Within r2SCAN with half a core hole, an O atom (of a hydroxyl; neighbours Ga at 2.00 Å (which has 6 O), Ga at 2.00 Å (5 O), Ga at 2.32 Å (5 O); H at 1.006 Å; 1.01 Å from the defect) at interstitial H (charge +1; as a hydroxyl; nearest metals Ga at 2.4 Å, Ga at 2.5 Å, Ga at 2.6 Å, Ga at 2.6 Å and Ga at 2.7 Å) in amorphous form of Ga2O3 (spectral broadening 1 eV, measured ZnO peak used as the energy calibration standard) (remark: not checked against measurements; a learned potential made the glass) is found to have a peak cross-section of the O K-edge absorption (1st of 2 peaks) of 0.98 Mb and a peak cross-section of the O K-edge absorption (2nd of 2 peaks) of 1.31 Mb.
An O atom (of a hydroxyl; neighbours Ga at 1.87 Å (which has 4 O), Zn at 1.93 Å (4 O); H at 1.012 Å; 1.01 Å from the defect) at interstitial H (charge +1; as a hydroxyl; nearest metals Zn at 2.3 Å, Ga at 2.4 Å, Ga at 2.7 Å, Zn at 2.9 Å and Zn at 3.1 Å) in amorphous In-Ga-Zn-O (In:Ga:Zn = 1:1:2) (spectral broadening 1 eV, measured ZnO peak used as the energy calibration standard) was studied in LAK with a full core hole on r2SCAN geometries (remark: not checked against measurements; a learned potential made the glass; includes a lasting rearrangement of the glass), where its peak cross-section of the O K-edge absorption (1st of 2 peaks) equals 0.95 Mb and its peak cross-section of the O K-edge absorption (2nd of 2 peaks) equals 1.28 Mb.